First-principles data

the RPA on a reaction (on r²SCAN's orbitals, with some energies from r²SCAN) predicts that Nb3N (Pnma) (reaction: release_N2) (remark: from its rivals) has a RPA N2 release energy of 5.85 eV per molecule.